First-principles data

crystal; space group; system; method; remark; result
O5Ti2V; C2/c; Sn atom occupying a Ti lattice site (Sn_Ti), 1 in 8; PBEsol; doubtful: it relaxed to a cell whose proportions differ from the given one's by over 8%; "net spin moment of the cell 10.04 μB; largest spin moment on one atom 1.632 μB"
SrTiP2O8; C2/c; Cl substituting for O (site 4 of 4), 3.12% Cl; r²SCAN; -; "net spin moment of the cell 1 μB; largest spin moment on one atom 0.405 μB"
CuInTe2; I-42d; Bi substituting for Te, 1 in 16; r²SCAN+D3(BJ)-ATM; doubtful: the moment doesn't fit the electron count, so bands are partly filled on this k-mesh; "net spin moment of the cell 0.750 μB; largest spin moment on one atom 0.113 μB"
Ac2Br2Si; -; neutral vacant Br site (Va_Br) in a sheet, 35-atom cell; HISS; doubtful; net spin moment of the cell 1 μB
ZnTa2O6; P42/mnm; Mn substituting for Ta, 1 in 8; PBEsol+U; doubtful: the moment doesn't fit the electron count, so bands are partly filled on this k-mesh; "net spin moment of the cell 3.091 μB; largest spin moment on one atom 2.962 μB"
beta-GaSe; P63/mmc; Be atom occupying a Ga lattice site (Be_Ga), 6.25% Be; HSE06+D3(BJ); doubtful; "net spin moment of the cell 0.500 μB; largest spin moment on one atom 0.084 μB"
I4InNaRb2; P2/m; Zn atom occupying an In lattice site (Zn_In), 1 in 4; PBEsol; -; "net spin moment of the cell 1 μB; largest spin moment on one atom 0.478 μB"
S6TiZr2; P-3m1; neutral vacant S site (Va_S) (site 1 of 3), 36-atom cell; rVV10; doubtful: the moment doesn't fit the electron count, so bands are partly filled on this k-mesh; "net spin moment of the cell 1.89 μB; largest spin moment on one atom 0.486 μB"
Fe3Ga3Mn2; Pmmm; neutral C in an interstitial position (C_i), 32-atom cell; LDA; doubtful; net spin moment of the cell 42.55 μB
FrMnSb; P4/nmm; P substituting for Sb, 1 in 8; GAM; -; "net spin moment of the cell 0.000 μB; largest spin moment on one atom 4.192 μB"
GaN6Sc5; Pmmm; C atom occupying a N lattice site (C_N) (site 2 of 4), 1 in 24; r²SCAN+D3(BJ)-ATM; doubtful; "net spin moment of the cell 0.371 μB; largest spin moment on one atom 0.128 μB"
BrCl2Rb; P63/mmc; neutral vacant Br site (Va_Br), 32-atom cell; r²SCAN; -; "net spin moment of the cell 0.995 μB; largest spin moment on one atom 0.211 μB"
MgCd4Se5; I-4; Sb substituting for Se (next to 4 Cd), 1 in 15; AK13; -; "net spin moment of the cell 0.997 μB; largest spin moment on one atom 0.290 μB"
Sb2Se2Te; R3m; Ni atom occupying a Sb lattice site (Ni_Sb) (next to 3 Se and 3 Te), 1 in 14; mBEEF; doubtful: the moment doesn't fit the electron count, so bands are partly filled on this k-mesh; "net spin moment of the cell 1.25 μB; largest spin moment on one atom 1.227 μB"
majindeite (Mg2Mo3O8); -; vanadium atom occupying a Mo lattice site, 1 in 6; r²SCAN; -; "net spin moment of the cell 1 μB; largest spin moment on one atom 0.636 μB"
AlMnS4Y; Imma; neutral vacant Al site (Va_Al), 28-atom cell; HSE06; not the ground state; "net spin moment of the cell 17 μB; largest spin moment on one atom 4.161 μB"
BaCl2O8; Fddd; neutral H in an interstitial position (H_i), 44-atom cell; PBEsol; -; "net spin moment of the cell 1 μB; largest spin moment on one atom 0.219 μB"
As2Nb; C2/m; Cr atom occupying a Nb lattice site (Cr_Nb), 16.7% Cr; r²SCAN+rVV10; doubtful; net spin moment of the cell 1.006 μB
Ag3CuF8; R-3m; Au substituting for Cu, 1 in 4; r²SCAN+rVV10; -; "net spin moment of the cell 0.000 μB; largest spin moment on one atom 1.089 μB"
Al2Ga4N5P; R3; O atom occupying a N lattice site (O_N) (site 3 of 3), 1 in 10; r²SCAN; -; "net spin moment of the cell 0.968 μB; largest spin moment on one atom 0.137 μB"
B3N2P; C222; O atom occupying a N lattice site (O_N) (site 3 of 3), 1 in 8; r²SCAN; -; "net spin moment of the cell 1 μB; largest spin moment on one atom 0.125 μB"
AlInN2; Pmm2; Cd atom occupying an In lattice site (Cd_In) (site 1 of 2), 1 in 12; AM05; doubtful: the moment doesn't fit the electron count, so bands are partly filled on this k-mesh; "net spin moment of the cell 0.714 μB; largest spin moment on one atom 0.116 μB"
PtS; P42/mmc; Nb substituting for Pt, 1 in 16; LAK; doubtful: the moment doesn't fit the electron count, so bands are partly filled on this k-mesh; "net spin moment of the cell 2.199 μB; largest spin moment on one atom 1.419 μB"
rhombohedral BaO3Ti; R3m; Cu atom occupying a Ti lattice site (Cu_Ti), 1 in 9; r²SCAN+D3(BJ)-ATM; -; "net spin moment of the cell 2.999 μB; largest spin moment on one atom 0.993 μB"
CuF6Y; R-3; Cd atom occupying a Cu lattice site (Cd_Cu), 1 in 4; r²SCAN+rVV10; -; "net spin moment of the cell 7 μB; largest spin moment on one atom 1.270 μB"
Ca2HN; R-3m; neutral vacant H site (Va_H), 28-atom cell; r²SCAN+D3(BJ)-ATM; -; "net spin moment of the cell 1 μB; largest spin moment on one atom 0.019 μB"
CrO8Rb3; I-42m; Mo atom occupying a Cr lattice site (Mo_Cr), 1 in 4; r²SCAN; -; "net spin moment of the cell 4 μB; largest spin moment on one atom 1.129 μB"
HfPtS2Se2; P3m1; As atom occupying a Se lattice site (As_Se) (next to 3 Pt), 1 in 8; rVV10; doubtful; "net spin moment of the cell 0.051 μB; largest spin moment on one atom 0.009 μB"
InGa2Al3P6; P-4m2; neutral Ga interstitial, 24-atom cell; r²SCAN; doubtful; "net spin moment of the cell 0.250 μB; largest spin moment on one atom 0.032 μB"
AtCl5La2; Pm; neutral vacant At site (Va_At), 32-atom cell; r²SCAN+D3(BJ)-ATM; -; "net spin moment of the cell 1 μB; largest spin moment on one atom 0.188 μB"
triclinic CuO4W; -; Ir atom occupying a Cu lattice site (Ir_Cu), 1 in 4; HISS; not the ground state; "net spin moment of the cell 2 μB; largest spin moment on one atom 0.843 μB"
Ba2CdPoO6; Fm-3m; N substituting for O, 1 in 24; r²SCAN; -; "net spin moment of the cell 1.074 μB; largest spin moment on one atom 0.801 μB"